r²SCAN+rVV10 predicts that an S atom (bonded to 2 O, and to Co of the surface) of intact adsorbed SO2 on pristine CoSi₂(111) terminated by a complete Si–Co–Si triple layer (coverage 0.91 × 10¹⁴ cm⁻²) has an internuclear distance of the sulfur-oxygen bond of 1.63 Å, an adsorbate–surface S–Co bond length of 2.15 Å and a vertical position with respect to the top non-H surface atom prior to adsorption of 1.5 Å. harmonic transition-state theory on r²SCAN+rVV10//rev-vdW-DF2 predicts that the reaction AlCpI2* → AlCpI* + I* on Al/Co-terminated CoAl(110) (remark: the same calculation in rev-vdW-DF2 missed its lab check on barriers; close to its periodic image, so may depend on the cell's size; the barrier may be far too high, as the path may not begin at the reactant's lowest pose; no saddle was found on the path; the slab's lower magnetic state isn't used) has a log10 k_b (s⁻¹ per site, unit coverages) at 300 °C of 8.0 and a log10 of the reactive sticking probability at 300 °C of 0.0. transition-state theory on RPBE//r²SCAN+rVV10 predicts that the reaction H* + H* → H2(g) (recombinative desorption) at neighbouring atoms of two dimers in one row (Si-H and Si-H) on otherwise bare Si(001)-(2×1) with one As atom immediately beneath the site (A = 2.36 nm² per surface cell) (remark: r2SCAN+rVV10 missed its lab check on barriers; a bare dimer is flat rather than buckled in some state; its electronic state is in doubt; the path was followed in a higher electronic state) has a log10 of k in 1/s for the activated step at a temperature of 400 °C of -3.4, a log10 of k in 1/s for the activated step at a temperature of 600 °C of 0.6, a log10 of k in 1/s for the activated step at a temperature of 800 °C of 3.1 and a log10 of k in 1/s for the activated step at a temperature of 1000 °C of 4.9. r²SCAN-D4//ωB97X-D3(BJ) predicts that the gas-phase dissociative ionization e⁻ + B(O)Me → BO + CH3⁺ + 2 e⁻ (remark: not checked against measurements) has a thermochemical threshold at 0 K of 14.75 eV. rev-vdW-DF2 gives the reaction Ti(N(CH3)2)2(NH)* → Ti(N(CH3)2)2N* + H* on N/Ti-terminated TiN(100) (remark: this method puts whole depositions too far uphill) a reaction energy at infinite separation of the adsorbed species of 0.59 eV. PBEsol ΔSCF on r²SCAN+rVV10 geometries predicts that a surface Zn atom (bonded to 3 O, and to Cl of the adsorbate; 1.7 Å below the adsorbate-free surface's top heavy atom) beside reacted BCl3 (split into BCl2 (on O and Zn) and Cl (on Ga)) on bare a-InGaZnO₄ (coverage 0.86 × 10¹⁴ cm⁻²) (remark: its lab check passed, but had no case like this; one small patch, and a learned potential made the glass; its calibration, in a metal, may not carry over; other products may be lower) has a Zn 2p3/2 binding energy (referenced to the vacuum level of the adsorbate-free surface, calibrated to one measured line) of 1027.51 eV. RPBE//r²SCAN+rVV10 predicts that the etch step (*Si)3Si• + CH3Cl(g) → (*Si)3SiCl + CH3(g) (the dangling bond taking Cl from CH3Cl) on H/Si(111) at a coverage of one H on every top-layer Si atom (simulation cell of 1.15 nm²) (remark: r2SCAN+rVV10 missed its lab check on barriers; semilocal DFT tends to lower or remove radicals' barriers) has a forward barrier from the adsorbed state of 0.22 eV, a saddle-point energy relative to the separated-reactant asymptote of 0.36 eV, a backward barrier from the surface-bound products of 0.62 eV and an effective barrier (largest energy rise from an earlier to a later state along the pathway, including desorption) of 0.36 eV. r²SCAN+rVV10//rev-vdW-DF2 gives the surface reaction CCHCHCHC_ads → CHCHCHC_ads + C_ads over Ir(111) (remark: the same calculation in rev-vdW-DF2 missed its lab check) an activation energy from the adsorbed reactant of 1.64 eV. r²SCAN+rVV10//rev-vdW-DF2 predicts that Mo((CH3)3CN)2(HN(CH3)2)N adsorbed on Mo/N-terminated β-Mo2N(001) (remark: the same calculation in rev-vdW-DF2 missed its lab check; the program warned about an electronic state) has a formation energy w.r.t. Mo(s) + CH₄(g) + NH₃(g) + H₂(g) of 5.25 eV. DD-PBE0 predicts that N on O's site in amorphous In-Ga oxide (In:Ga = 3:1) (at an O site originally bonded to Ga at 1.81 Å, Ga at 1.99 Å, In at 2.10 Å) (remark: a learned potential made the glass; not checked against measurements, and a related check on crystals missed; one site in one model; includes a lasting rearrangement of the glass) has a reaction energy E_r for occupying the vacant O site from ½N₂ (charge state going from 0 to -1, electron chemical potential at the CBM, negative if downhill) of 0.35 eV and a reaction energy E_r for occupying the vacant O site from ½N₂ (charge state going from +2 to -1, electron chemical potential at the CBM, negative if downhill) of 0.13 eV. r²SCAN+rVV10 predicts that single Ag atom on freestanding pristine monolayer PtS₂ in the 1T phase (at the transition state for crossing the sheet) (remark: the highest hop lies on one face, not in the crossing) has an energy penalty for distorting the sheet of 5.46 eV. ωB97M-V//r²SCAN+rVV10 predicts that the reaction [C2H3O2]* + Hf(MeCp)2Me(OMe) → Me* + [C2H3O2]Hf(MeCp)2(OMe) (Hf(MeCp)2Me(OMe) = methoxo(methyl)bis(methylcyclopentadienyl)hafnium) at a full inhibitor layer of acetic acid (bound by AcOH + OH* → C2H3O2* + H2O; 3.4 per nm²), less one molecule per cell, on amorphous SiO₂ with 4.1×10¹⁴ OH/cm² (A = 1.45 nm² per cell) (remark: not checked against measurements; one patch of a glass that a learned potential made; the slab has a lower form) has an E(adsorbed products) − E(separated reactants) of -1.54 eV.